PBEsol + transition-state theory with r²SCAN vibrations run on SiY (space group Cmcm), Y-rich by 0.2 at.% (remark: the same calculation in r2SCAN missed its lab check on diffusion in compounds; a lower path may exist) finished: Arrhenius activation energy at 300 °C of the net-transport (not tracer) diffusivity of whole formula units (along a) = 4.73 eV, log10 of the net-transport (not tracer) diffusivity of whole formula units in cm²/s at 100 °C (along a) = -64.9, log10 of the net-transport (not tracer) diffusivity of whole formula units in cm²/s at 300 °C (along a) = -42.7, log10 of the net-transport (not tracer) diffusivity of whole formula units in cm²/s at 400 °C (along a) = -36.5
r²SCAN + transition-state theory with r²SCAN vibrations run on OsSi (space group Pm-3m), Si-rich by 0.2 at.% (remark: this method missed its lab check on diffusion in compounds; uses lower magnetic states in which it wasn't relaxed; a lower path may exist) finished: Arrhenius activation energy at 300 °C of the net-transport (not tracer) diffusivity of whole formula units = 4.11 eV, log10 of the net-transport (not tracer) diffusivity of whole formula units in cm²/s at 100 °C = -59.6, log10 of the net-transport (not tracer) diffusivity of whole formula units in cm²/s at 300 °C = -41.3, log10 of the net-transport (not tracer) diffusivity of whole formula units in cm²/s at 400 °C = -35.6, prefactor of the net-transport (not tracer) diffusivity of whole formula units = 6e-06 cm²/s, activation volume of the net-transport (not tracer) diffusivity of whole formula units = 0.11 atomic volumes
PBEsol + transition-state theory with r²SCAN vibrations run on NiSi (space group Pnma), at stoichiometry (remark: the same calculation in r2SCAN missed its lab check on diffusion in compounds; a lower path may exist) finished: Arrhenius activation energy at 300 °C of the net-transport (not tracer) diffusivity of whole formula units (along c) = 3.20 eV, log10 of the net-transport (not tracer) diffusivity of whole formula units in cm²/s at 100 °C (along c) = -43.8, log10 of the net-transport (not tracer) diffusivity of whole formula units in cm²/s at 300 °C (along c) = -28.7, log10 of the net-transport (not tracer) diffusivity of whole formula units in cm²/s at 400 °C (along c) = -24.6
PBEsol + transition-state theory with r²SCAN vibrations run on Al3Nb (space group I4/mmm), stoichiometric compound, Al3Ti-type (D0_22) structure (remark: the same calculation in r2SCAN missed its lab check on diffusion in compounds; leaves out a mechanism that could be faster; a lower path may exist) finished: Arrhenius activation energy at 300 °C of the net-transport (not tracer) diffusivity of whole formula units (along c) = 4.95 eV, log10 of the net-transport (not tracer) diffusivity of whole formula units in cm²/s at 100 °C (along c) = -66.0, log10 of the net-transport (not tracer) diffusivity of whole formula units in cm²/s at 300 °C (along c) = -42.7, log10 of the net-transport (not tracer) diffusivity of whole formula units in cm²/s at 400 °C (along c) = -36.2
RPBE + transition-state theory with r²SCAN vibrations run on Al3Ni (space group Pnma), at stoichiometry (remark: the same calculation in r2SCAN missed its lab check on diffusion in compounds; leaves out a mechanism that could be faster; a lower path may exist) finished: Arrhenius activation energy at 300 °C of the net-transport (not tracer) diffusivity of whole formula units (along a) = 2.33 eV, log10 of the net-transport (not tracer) diffusivity of whole formula units in cm²/s at 100 °C (along a) = -31.3, log10 of the net-transport (not tracer) diffusivity of whole formula units in cm²/s at 300 °C (along a) = -20.3, log10 of the net-transport (not tracer) diffusivity of whole formula units in cm²/s at 400 °C (along a) = -17.3
RPBE + transition-state theory with r²SCAN vibrations run on ZrSi (space group Cmcm), 0.2 at.% excess Si (remark: the same calculation in r2SCAN missed its lab check on diffusion in compounds; a lower path may exist) finished: Arrhenius activation energy at 300 °C of the net-transport (not tracer) diffusivity of whole formula units (along c) = 4.03 eV, log10 of the net-transport (not tracer) diffusivity of whole formula units in cm²/s at 100 °C (along c) = -54.9, log10 of the net-transport (not tracer) diffusivity of whole formula units in cm²/s at 300 °C (along c) = -36.6, log10 of the net-transport (not tracer) diffusivity of whole formula units in cm²/s at 400 °C (along c) = -31.3
PBEsol + transition-state theory with r²SCAN vibrations run on Si2Ti (space group Fddd), 0.2 at.% Si-rich, lattice parameters ordered a < b < c (remark: the same calculation in r2SCAN missed its lab check on diffusion in compounds; leaves out a mechanism that could be faster; a lower path may exist) finished: Arrhenius activation energy at 300 °C of the net-transport (not tracer) diffusivity of whole formula units (along a) = 4.48 eV, log10 of the net-transport (not tracer) diffusivity of whole formula units in cm²/s at 100 °C (along a) = -62.5, log10 of the net-transport (not tracer) diffusivity of whole formula units in cm²/s at 300 °C (along a) = -41.4, log10 of the net-transport (not tracer) diffusivity of whole formula units in cm²/s at 400 °C (along a) = -35.6
RPBE + transition-state theory with r²SCAN vibrations run on HfSi (space group Pnma), at stoichiometry (remark: the same calculation in r2SCAN missed its lab check on diffusion in compounds; a lower path may exist) finished: Arrhenius activation energy at 300 °C of the net-transport (not tracer) diffusivity of whole formula units (along a) = 5.51 eV, log10 of the net-transport (not tracer) diffusivity of whole formula units in cm²/s at 100 °C (along a) = -73.9, log10 of the net-transport (not tracer) diffusivity of whole formula units in cm²/s at 300 °C (along a) = -47.9, log10 of the net-transport (not tracer) diffusivity of whole formula units in cm²/s at 400 °C (along a) = -40.7
PBEsol + transition-state theory with r²SCAN vibrations run on Ru2Al3 (space group I4/mmm), 0.2 at.% excess Al (remark: the same calculation in r2SCAN missed its lab check on diffusion in compounds; uses lower magnetic states in which it wasn't relaxed; a lower path may exist) finished: Arrhenius activation energy at 300 °C of the net-transport (not tracer) diffusivity of whole formula units (in the basal plane) = 3.57 eV, log10 of the net-transport (not tracer) diffusivity of whole formula units in cm²/s at 100 °C (in the basal plane) = -49.7, log10 of the net-transport (not tracer) diffusivity of whole formula units in cm²/s at 300 °C (in the basal plane) = -33.4, log10 of the net-transport (not tracer) diffusivity of whole formula units in cm²/s at 400 °C (in the basal plane) = -28.7
RPBE + transition-state theory with r²SCAN vibrations run on AlCu3 (space group Pmmn), stoichiometric, a < b (remark: the same calculation in r2SCAN missed its lab check on diffusion in compounds; leaves out a mechanism that could be faster; a lower path may exist) finished: Arrhenius activation energy at 300 °C of the net-transport (not tracer) diffusivity of whole formula units (along b) = 1.82 eV, log10 of the net-transport (not tracer) diffusivity of whole formula units in cm²/s at 100 °C (along b) = -25.6, log10 of the net-transport (not tracer) diffusivity of whole formula units in cm²/s at 300 °C (along b) = -17.0, log10 of the net-transport (not tracer) diffusivity of whole formula units in cm²/s at 400 °C (along b) = -14.6
PBEsol + transition-state theory with r²SCAN vibrations run on AlRe2 (space group I4/mmm), at stoichiometry (remark: the same calculation in r2SCAN missed its lab check on diffusion in compounds; a lower path may exist) finished: Arrhenius activation energy at 300 °C of the net-transport (not tracer) diffusivity of whole formula units (in the basal plane) = 5.54 eV, log10 of the net-transport (not tracer) diffusivity of whole formula units in cm²/s at 100 °C (in the basal plane) = -73.7, log10 of the net-transport (not tracer) diffusivity of whole formula units in cm²/s at 300 °C (in the basal plane) = -47.7, log10 of the net-transport (not tracer) diffusivity of whole formula units in cm²/s at 400 °C (in the basal plane) = -40.4
RPBE + transition-state theory with r²SCAN vibrations run on Os2Al3 (space group I4/mmm), 0.2 at.% excess Os (remark: the same calculation in r2SCAN missed its lab check on diffusion in compounds; uses lower magnetic states in which it wasn't relaxed; a lower path may exist) finished: Arrhenius activation energy at 300 °C of the net-transport (not tracer) diffusivity of whole formula units (in the basal plane) = 2.47 eV, log10 of the net-transport (not tracer) diffusivity of whole formula units in cm²/s at 100 °C (in the basal plane) = -36.9, log10 of the net-transport (not tracer) diffusivity of whole formula units in cm²/s at 300 °C (in the basal plane) = -25.2, log10 of the net-transport (not tracer) diffusivity of whole formula units in cm²/s at 400 °C (in the basal plane) = -22.0
r²SCAN + transition-state theory with r²SCAN vibrations run on AlAu (space group P21/m), no deviation from stoichiometry, 92° between the a and c axes (remark: this method missed its lab check on diffusion in compounds; a lower path may exist) finished: Arrhenius activation energy at 300 °C of the net-transport (not tracer) diffusivity of whole formula units (across (001)) = 2.12 eV, log10 of the net-transport (not tracer) diffusivity of whole formula units in cm²/s at 100 °C (across (001)) = -28.8, log10 of the net-transport (not tracer) diffusivity of whole formula units in cm²/s at 300 °C (across (001)) = -18.8, log10 of the net-transport (not tracer) diffusivity of whole formula units in cm²/s at 400 °C (across (001)) = -16.1, prefactor of the net-transport (not tracer) diffusivity of whole formula units (across (001)) = 0.6 cm²/s, activation volume of the net-transport (not tracer) diffusivity of whole formula units (across (001)) = 1.01 atomic volumes
r²SCAN + transition-state theory with r²SCAN vibrations run on LaSi2 (space group I41/amd), Si-rich by 0.2 at.% (remark: this method missed its lab check on diffusion in compounds; leaves out a mechanism that could be faster; a lower path may exist) finished: Arrhenius activation energy at 300 °C of the net-transport (not tracer) diffusivity of whole formula units (in the basal plane) = 2.97 eV, log10 of the net-transport (not tracer) diffusivity of whole formula units in cm²/s at 100 °C (in the basal plane) = -41.9, log10 of the net-transport (not tracer) diffusivity of whole formula units in cm²/s at 300 °C (in the basal plane) = -27.9, log10 of the net-transport (not tracer) diffusivity of whole formula units in cm²/s at 400 °C (in the basal plane) = -24.0, prefactor of the net-transport (not tracer) diffusivity of whole formula units (in the basal plane) = 0.02 cm²/s, activation volume of the net-transport (not tracer) diffusivity of whole formula units (in the basal plane) = 1.51 atomic volumes
PBEsol + transition-state theory with r²SCAN vibrations run on HfSi2 (space group Cmcm), Si-rich by 0.2 at.% (remark: the same calculation in r2SCAN missed its lab check on diffusion in compounds; a lower path may exist) finished: Arrhenius activation energy at 300 °C of the net-transport (not tracer) diffusivity of whole formula units (along c) = 3.67 eV, log10 of the net-transport (not tracer) diffusivity of whole formula units in cm²/s at 100 °C (along c) = -50.9, log10 of the net-transport (not tracer) diffusivity of whole formula units in cm²/s at 300 °C (along c) = -33.6, log10 of the net-transport (not tracer) diffusivity of whole formula units in cm²/s at 400 °C (along c) = -28.8
RPBE + transition-state theory with r²SCAN vibrations run on CoSi (space group P213), 0.2 at.% excess Co (remark: the same calculation in r2SCAN missed its lab check on diffusion in compounds; a lower path may exist) finished: Arrhenius activation energy at 300 °C of the net-transport (not tracer) diffusivity of whole formula units = 1.84 eV, log10 of the net-transport (not tracer) diffusivity of whole formula units in cm²/s at 100 °C = -30.0, log10 of the net-transport (not tracer) diffusivity of whole formula units in cm²/s at 300 °C = -21.3, log10 of the net-transport (not tracer) diffusivity of whole formula units in cm²/s at 400 °C = -18.9
PBEsol + transition-state theory with r²SCAN vibrations run on ScSi (space group Cmcm), 0.2 at.% excess Sc (remark: the same calculation in r2SCAN missed its lab check on diffusion in compounds; a lower path may exist) finished: Arrhenius activation energy at 300 °C of the net-transport (not tracer) diffusivity of whole formula units (along a) = 4.54 eV, log10 of the net-transport (not tracer) diffusivity of whole formula units in cm²/s at 100 °C (along a) = -62.1, log10 of the net-transport (not tracer) diffusivity of whole formula units in cm²/s at 300 °C (along a) = -40.8, log10 of the net-transport (not tracer) diffusivity of whole formula units in cm²/s at 400 °C (along a) = -34.9
RPBE + transition-state theory with r²SCAN vibrations run on Al3Ti (space group I4/mmm), Ti-rich by 0.2 at.%, D0_22 phase (remark: the same calculation in r2SCAN missed its lab check on diffusion in compounds; a lower path may exist) finished: Arrhenius activation energy at 300 °C of the net-transport (not tracer) diffusivity of whole formula units (along c) = 3.23 eV, log10 of the net-transport (not tracer) diffusivity of whole formula units in cm²/s at 100 °C (along c) = -45.3, log10 of the net-transport (not tracer) diffusivity of whole formula units in cm²/s at 300 °C (along c) = -30.1, log10 of the net-transport (not tracer) diffusivity of whole formula units in cm²/s at 400 °C (along c) = -25.9
r²SCAN + transition-state theory with r²SCAN vibrations run on Pd2Si (space group P-62m), 0.2 at.% excess Si (remark: this method missed its lab check on diffusion in compounds; a lower path may exist; the crystal distorts easily, so it may depend on the cell) finished: Arrhenius activation energy at 300 °C of the net-transport (not tracer) diffusivity of whole formula units (in the basal plane) = 2.26 eV, activation volume of the net-transport (not tracer) diffusivity of whole formula units (in the basal plane) = 1.09 atomic volumes
RPBE + transition-state theory with r²SCAN vibrations run on PtAl2 (space group Fm-3m), 0.2 at.% excess Pt (remark: the same calculation in r2SCAN missed its lab check on diffusion in compounds; a lower path may exist) finished: Arrhenius activation energy at 300 °C of the net-transport (not tracer) diffusivity of whole formula units = 2.35 eV, log10 of the net-transport (not tracer) diffusivity of whole formula units in cm²/s at 100 °C = -34.6, log10 of the net-transport (not tracer) diffusivity of whole formula units in cm²/s at 300 °C = -23.5, log10 of the net-transport (not tracer) diffusivity of whole formula units in cm²/s at 400 °C = -20.4
PBEsol + transition-state theory with r²SCAN vibrations run on IrSi (space group Pnma), Si-rich by 0.2 at.% (remark: the same calculation in r2SCAN missed its lab check on diffusion in compounds; the perfect crystal would probably distort at 0 K; a lower path may exist; the crystal distorts easily, so it may depend on the cell; may not be converged with the cell's size) finished: Arrhenius activation energy at 300 °C of the net-transport (not tracer) diffusivity of whole formula units (along a) = 3.06 eV, log10 of the net-transport (not tracer) diffusivity of whole formula units in cm²/s at 100 °C (along a) = -44.4, log10 of the net-transport (not tracer) diffusivity of whole formula units in cm²/s at 300 °C (along a) = -30.0, log10 of the net-transport (not tracer) diffusivity of whole formula units in cm²/s at 400 °C (along a) = -26.0
PBEsol + transition-state theory with r²SCAN vibrations run on Al5W (space group P6322), 0.2 at.% excess Al (remark: the same calculation in r2SCAN missed its lab check on diffusion in compounds; a lower path may exist) finished: Arrhenius activation energy at 300 °C of the net-transport (not tracer) diffusivity of whole formula units (in the basal plane) = 4.93 eV, log10 of the net-transport (not tracer) diffusivity of whole formula units in cm²/s at 100 °C (in the basal plane) = -68.0, log10 of the net-transport (not tracer) diffusivity of whole formula units in cm²/s at 300 °C (in the basal plane) = -44.8, log10 of the net-transport (not tracer) diffusivity of whole formula units in cm²/s at 400 °C (in the basal plane) = -38.3
PBEsol + transition-state theory with r²SCAN vibrations run on AlCu (space group C2/m), Cu excess of 0.2 at.%, monoclinic cell setting with β = 125° (remark: the same calculation in r2SCAN missed its lab check on diffusion in compounds; leaves out a mechanism that could be faster; a lower path may exist) finished: Arrhenius activation energy at 300 °C of the net-transport (not tracer) diffusivity of whole formula units (along a) = 1.76 eV, log10 of the net-transport (not tracer) diffusivity of whole formula units in cm²/s at 100 °C (along a) = -25.3, log10 of the net-transport (not tracer) diffusivity of whole formula units in cm²/s at 300 °C (along a) = -16.7, log10 of the net-transport (not tracer) diffusivity of whole formula units in cm²/s at 400 °C (along a) = -14.5
RPBE + transition-state theory with r²SCAN vibrations run on SiTa2 (space group I4/mcm), Si-rich by 0.2 at.% (remark: the same calculation in r2SCAN missed its lab check on diffusion in compounds; a lower path may exist) finished: Arrhenius activation energy at 300 °C of the net-transport (not tracer) diffusivity of whole formula units (along c) = 4.19 eV, log10 of the net-transport (not tracer) diffusivity of whole formula units in cm²/s at 100 °C (along c) = -60.7, log10 of the net-transport (not tracer) diffusivity of whole formula units in cm²/s at 300 °C (along c) = -40.9, log10 of the net-transport (not tracer) diffusivity of whole formula units in cm²/s at 400 °C (along c) = -35.4
PBEsol + transition-state theory with r²SCAN vibrations run on Al5Mo (space group R-3c), at stoichiometry (remark: the same calculation in r2SCAN missed its lab check on diffusion in compounds; a lower path may exist) finished: Arrhenius activation energy at 300 °C of the net-transport (not tracer) diffusivity of whole formula units (along c) = 5.23 eV, log10 of the net-transport (not tracer) diffusivity of whole formula units in cm²/s at 100 °C (along c) = -68.0, log10 of the net-transport (not tracer) diffusivity of whole formula units in cm²/s at 300 °C (along c) = -43.3, log10 of the net-transport (not tracer) diffusivity of whole formula units in cm²/s at 400 °C (along c) = -36.5
r²SCAN + transition-state theory with r²SCAN vibrations run on Al3Ni2 (space group P-3m1), Al-rich by 0.2 at.% (remark: this method missed its lab check on diffusion in compounds; leaves out a mechanism that could be faster; a lower path may exist) finished: Arrhenius activation energy at 300 °C of the net-transport (not tracer) diffusivity of whole formula units (in the basal plane) = 3.16 eV, log10 of the net-transport (not tracer) diffusivity of whole formula units in cm²/s at 100 °C (in the basal plane) = -45.1, log10 of the net-transport (not tracer) diffusivity of whole formula units in cm²/s at 300 °C (in the basal plane) = -30.5, log10 of the net-transport (not tracer) diffusivity of whole formula units in cm²/s at 400 °C (in the basal plane) = -26.3, prefactor of the net-transport (not tracer) diffusivity of whole formula units (in the basal plane) = 0.002 cm²/s, activation volume of the net-transport (not tracer) diffusivity of whole formula units (in the basal plane) = 0.59 atomic volumes
PBEsol + transition-state theory with r²SCAN vibrations run on Al8Mo3 (space group C2/m), Al excess of 0.2 at.%, monoclinic cell setting with β = 101° (remark: the same calculation in r2SCAN missed its lab check on diffusion in compounds; a lower path may exist) finished: Arrhenius activation energy at 300 °C of the net-transport (not tracer) diffusivity of whole formula units (along a) = 4.53 eV, log10 of the net-transport (not tracer) diffusivity of whole formula units in cm²/s at 100 °C (along a) = -62.8, log10 of the net-transport (not tracer) diffusivity of whole formula units in cm²/s at 300 °C (along a) = -41.4, log10 of the net-transport (not tracer) diffusivity of whole formula units in cm²/s at 400 °C (along a) = -35.5
PBEsol + transition-state theory with r²SCAN vibrations run on ZrSi2 (space group Cmcm), stoichiometric crystal (remark: the same calculation in r2SCAN missed its lab check on diffusion in compounds; a lower path may exist) finished: Arrhenius activation energy at 300 °C of the net-transport (not tracer) diffusivity of whole formula units (along b) = 6.71 eV, log10 of the net-transport (not tracer) diffusivity of whole formula units in cm²/s at 100 °C (along b) = -88.6, log10 of the net-transport (not tracer) diffusivity of whole formula units in cm²/s at 300 °C (along b) = -57.0, log10 of the net-transport (not tracer) diffusivity of whole formula units in cm²/s at 400 °C (along b) = -48.2
PBEsol + transition-state theory with r²SCAN vibrations run on AlSc (space group Pm-3m), Al-rich by 0.2 at.% (remark: the same calculation in r2SCAN missed its lab check on diffusion in compounds; a lower path may exist) finished: Arrhenius activation energy at 300 °C of the net-transport (not tracer) diffusivity of whole formula units = 1.72 eV, log10 of the net-transport (not tracer) diffusivity of whole formula units in cm²/s at 100 °C = -29.6, log10 of the net-transport (not tracer) diffusivity of whole formula units in cm²/s at 300 °C = -21.3, log10 of the net-transport (not tracer) diffusivity of whole formula units in cm²/s at 400 °C = -19.1
RPBE + transition-state theory with r²SCAN vibrations run on CaSi (space group Cmcm), 0.2 at.% excess Si (remark: the same calculation in r2SCAN missed its lab check on diffusion in compounds; a lower path may exist) finished: Arrhenius activation energy at 300 °C of the net-transport (not tracer) diffusivity of whole formula units (along c) = 1.51 eV, log10 of the net-transport (not tracer) diffusivity of whole formula units in cm²/s at 100 °C (along c) = -22.3, log10 of the net-transport (not tracer) diffusivity of whole formula units in cm²/s at 300 °C (along c) = -15.6, log10 of the net-transport (not tracer) diffusivity of whole formula units in cm²/s at 400 °C (along c) = -13.6
r²SCAN + transition-state theory with r²SCAN vibrations run on Al3Ni5 (space group Cmmm), stoichiometric, a < b (remark: this method missed its lab check on diffusion in compounds; a lower path may exist) finished: Arrhenius activation energy at 300 °C of the net-transport (not tracer) diffusivity of whole formula units (along c) = 3.03 eV, log10 of the net-transport (not tracer) diffusivity of whole formula units in cm²/s at 100 °C (along c) = -41.9, log10 of the net-transport (not tracer) diffusivity of whole formula units in cm²/s at 300 °C (along c) = -27.7, log10 of the net-transport (not tracer) diffusivity of whole formula units in cm²/s at 400 °C (along c) = -23.7, prefactor of the net-transport (not tracer) diffusivity of whole formula units (along c) = 0.08 cm²/s, activation volume of the net-transport (not tracer) diffusivity of whole formula units (along c) = 0.85 atomic volumes
PBEsol + transition-state theory with r²SCAN vibrations run on RhSi (space group P213), at stoichiometry (remark: the same calculation in r2SCAN missed its lab check on diffusion in compounds; a lower path may exist) finished: Arrhenius activation energy at 300 °C of the net-transport (not tracer) diffusivity of whole formula units = 3.75 eV, log10 of the net-transport (not tracer) diffusivity of whole formula units in cm²/s at 100 °C = -50.3, log10 of the net-transport (not tracer) diffusivity of whole formula units in cm²/s at 300 °C = -32.6, log10 of the net-transport (not tracer) diffusivity of whole formula units in cm²/s at 400 °C = -27.7